Calculated properties

Q: What does r2SCAN give for ZnNaN (P63mc)?
A: The density is 3.97 g/cm³, the cohesive energy is 2.54 eV/atom and the states at Fermi level is 0.018 per eV per atom.

Q: What does r2SCAN+U give for MoFeZnO4 (Imma)?
A: The density is 5.87 g/cm³ and the energy above competing phases is 3 meV/atom.

Q: What does r2SCAN+D4 give for POIBr2 (Pnma)?
A: The density is 3.64 g/cm³ and the energy above competing phases is 51 meV/atom.

Q: What does PBE give for Y2Hf5O13 (P1)?
A: The density is 8.78 g/cm³, the energy above competing phases is 13 meV/atom and the cohesive energy is 7.55 eV/atom.

Q: What does r2SCAN give for HfZr5Rh3 (Fmmm)?
A: The density is 8.78 g/cm³, the energy above competing phases is 24 meV/atom, the cohesive energy is 6.27 eV/atom and the states at Fermi level is 1.29 per eV per atom.

Task: estimate the r2SCAN result for lead carbonate (R3m).
Answer: density 6.74 g/cm³, energy above competing phases 15 meV/atom and cohesive energy 5.27 eV/atom
In experiments on PbCO3 (Pnma), the cohesive energy is 2358.3 kJ/mol (298.15 K, atomisation enthalpy at 298 K). In experiments on PbCO3 (cerussite, Pnma), the density is 6.6 g/cm³ (specific gravity).

Task: estimate the r2SCAN+U result for Fe2RbCl6 (P312).
Answer: density 2.64 g/cm³

Task: estimate the r2SCAN+U result for V2LiNaO6 (C2/c).
Answer: density 3.02 g/cm³ and energy above competing phases 6 meV/atom

Q: What does r2SCAN+U give for Fe3AgO6 (P-31m)?
A: The density is 5.07 g/cm³, the energy above competing phases is 208 meV/atom and the states at Fermi level is 0.24 per eV per atom.

Task: estimate the r2SCAN+U result for Cs2MnF5 (P4/mmm).
Answer: density 3.97 g/cm³ and energy above competing phases -28 meV/atom

Task: estimate the r2SCAN result for HfZr2W6 (I41/amd).
Answer: density 14.68 g/cm³, energy above competing phases 0 meV/atom, cohesive energy 7.43 eV/atom and states at Fermi level 0.37 per eV per atom

Q: What does r2SCAN give for Zn4RbAs3 (R-3m)?
A: The density is 5.26 g/cm³, the energy above competing phases is 20 meV/atom and the cohesive energy is 2.28 eV/atom.

Task: estimate the r2SCAN result for SnZr2Rb2S6 (P-31m) (non-spin-polarized).
Answer: density 3.49 g/cm³ and cohesive energy 4.61 eV/atom

Q: What does r2SCAN+rVV10 give for PdICl (Pc)?
A: The density is 5.54 g/cm³.

Q: What does r2SCAN give for Co2La2Te (P63/mmc)?
A: The density is 6.77 g/cm³, the energy above competing phases is 58 meV/atom, the cohesive energy is 4.62 eV/atom and the states at Fermi level is 0.40 per eV per atom.

Task: estimate the r2SCAN result for ZnLa2As4 (I-4m2).
Answer: density 6.38 g/cm³, energy above competing phases 66 meV/atom, cohesive energy 4.05 eV/atom and states at Fermi level 0.31 per eV per atom

Task: estimate the r2SCAN+D4 result for hafnium oxysulfide (P3m1).
Answer: density 7.31 g/cm³ and energy above competing phases 217 meV/atom

Task: estimate the r2SCAN result for Mn2CoCs2S4 (C222).
Answer: density 4.08 g/cm³, energy above competing phases 26 meV/atom and cohesive energy 3.85 eV/atom

Q: What does r2SCAN+rVV10 give for MgCu2O4 (Fd-3m)?
A: The density is 5.05 g/cm³, the energy above competing phases is 25 meV/atom and the cohesive energy is 4.39 eV/atom.

Q: What does r2SCAN+rVV10 give for MnRb2I4 (P21/m)?
A: The density is 4.02 g/cm³, the energy above competing phases is -3 meV/atom and the cohesive energy is 2.90 eV/atom.

Q: What does r2SCAN give for AlLiSiI4Br4 (P213)?
A: The density is 3.55 g/cm³, the energy above competing phases is 37 meV/atom and the cohesive energy is 2.79 eV/atom.

Task: estimate the r2SCAN+U result for Cr2Cs3Cl7F2 (Cm).
Answer: density 3.36 g/cm³ and energy above competing phases 38 meV/atom

Task: estimate the r2SCAN result for Cu6Zr2P5 (R-3m).
Answer: density 6.13 g/cm³, energy above competing phases 4 meV/atom, cohesive energy 4.60 eV/atom and states at Fermi level 0.17 per eV per atom

Q: What does r2SCAN give for hexagonal MnNiGe (P63/mmc)?
A: The density is 7.92 g/cm³, the cohesive energy is 4.21 eV/atom and the states at Fermi level is 0.47 per eV per atom.

Q: What does r2SCAN give for CaNiBN (P4/nmm)?
A: The density is 4.40 g/cm³, the energy above competing phases is -63 meV/atom, the cohesive energy is 5.41 eV/atom and the states at Fermi level is 0.12 per eV per atom.
When it is measured, the density is 4.309 g/cm³ (tetragonal, from X-ray cell).

Task: estimate the r2SCAN result for Mn2LaC2 (I4/mmm).
Answer: density 6.98 g/cm³, cohesive energy 5.31 eV/atom and states at Fermi level 0.472 per eV per atom

Task: estimate the r2SCAN result for MgSi(OH)6 (P21).
Answer: density 2.66 g/cm³, energy above competing phases 29 meV/atom and cohesive energy 4.42 eV/atom

Q: What does r2SCAN give for CoCaN (P42/mmc)?
A: The density is 4.20 g/cm³, the energy above competing phases is -21 meV/atom and the cohesive energy is 4.58 eV/atom.

Task: estimate the r2SCAN+rVV10 result for SnTe (R3m).
Answer: density 6.40 g/cm³, energy above competing phases -40 meV/atom and cohesive energy 3.27 eV/atom
As measured, SnTe (Fm-3m) has a density of 6.48 g/cm³ and a cohesive energy of 568 kJ/mol, or 2.94 eV per atom (heats of formation).

Q: What does r2SCAN give for La2CeAs3 (P-3m1)?
A: The density is 6.08 g/cm³, the energy above competing phases is 0 meV/atom, the cohesive energy is 5.22 eV/atom and the states at Fermi level is 0.43 per eV per atom.

Task: estimate the r2SCAN+D4 result for TiZr2Te2 (I4/mmm).
Answer: density 6.43 g/cm³, energy above competing phases 49 meV/atom and states at Fermi level 0.47 per eV per atom

Q: What does r2SCAN+U+rVV10 give for Sr2CoO2Cl2 (I4/mmm)?
A: The density is 4.55 g/cm³ and the energy above competing phases is -38 meV/atom.